Computed values

Compound & Space group & System & Method & Remark & Surface energy [J/m²] & observed \\
\hline
hcp Pt (10$\bar{1}$0) surface & - & slab thickness = 9.6 Å & DFT (PBEsol) & doubtful: it includes the strain energy of another functional's geometry & 1.45 & Pt (Fm-3m): mean surface energy 2.28 J/m² (solid at melting point) \\
tetragonal Mn$_2$CoNi (110) surface & P4/mmm, tetragonal & slab thickness = 4.0 Å & DFT (PBEsol) & - & 2.43 & - \\
orthorhombic In$_2$Ga$_3$P$_5$ (100) surface & Imm2, orthorhombic & slab thickness = 6.0 Å & PET-OMAD-S (machine-learned potential) & - & 0.81 & - \\
CdSb-type ZnAs (001) surface & - & slab thickness = 3.8 Å & PET-OMat-S (machine-learned potential) & - & 0.40 & - \\
cubic AlSb (110) surface & F$\bar{4}$3m, cubic & slab thickness = 4.4 Å & RPBE & doubtful: it includes the strain energy of another functional's geometry & 0.38 & - \\
trigonal InAl$_2$As$_3$ (11$\bar{2}$0) surface & P3m1, trigonal & slab thickness = 8.2 Å & DFT (r2SCAN) & - & 0.70 & - \\
galena (PbS) & - & (001)-oriented surface, slab thickness = 14.8 Å & LAK & doubtful: it includes the strain energy of another functional's geometry & 0.23 & - \\
tetragonal HfZrO$_4$ (001) surface & P$\bar{4}$2$_1$m, tetragonal & slab thickness = 19.3 Å & PET-OMat-S (machine-learned potential) & - & 1.63 & - \\
rhombohedral Zn$_5$S$_3$Se$_2$ (11$\bar{2}$0) surface & R3m, rhombohedral & slab thickness = 5.8 Å & DFT (LDA) & doubtful: it includes the strain energy of another functional's geometry & 0.69 & - \\
monoclinic Mg$_4$Ni$_3$ (001) surface & C2/m, monoclinic & slab thickness = 16.0 Å & DFT (r2SCAN) & - & 1.20 & - \\
Heusler VMn2Al & Fm-3m & (110) surface, 8.2 Å film & SevenNet-0 (machine-learned potential) & - & 2.24 & - \\
monoclinic MgZn$_3$O$_4$ (010) surface & Cm, monoclinic & slab thickness = 4.9 Å & rigid-ion Morse (force field) & - & 1.27 & - \\
hexagonal RuIr (11$\bar{2}$0) surface & P$\bar{6}$m2, hexagonal & slab thickness = 6.8 Å & DFT (PBEsol) & - & 3.71 & - \\
rhombohedral NaMoO$_2$ (11$\bar{2}$0) surface & R$\bar{3}$m, rhombohedral & slab thickness = 7.1 Å & RPBE & doubtful: it includes the strain energy of another functional's geometry & 0.84 & - \\
rhombohedral CoFe (10$\bar{1}$0) surface & R$\bar{3}$m, rhombohedral & slab thickness = 4.3 Å & DFT (PBEsol) & - & 2.74 & - \\
CuInO2 & R3m & (11-20) surface, 5.1 Å film & SevenNet-0 (machine-learned potential) & - & 0.47 & - \\